First-principles data

| Crystal | Symmetry | Functional | Remark | Enthalpy of formation [eV atom⁻¹] |
|---|---|---|---|---|
| rhombohedral VTiZr2N4 | R3m | HSE06 hybrid DFT | doubtful: it includes the strain energy of another functional's geometry | -1.56 |
| orthorhombic Co4NbTi2Ge4 | Immm | r2SCAN meta-GGA | - | -0.42 |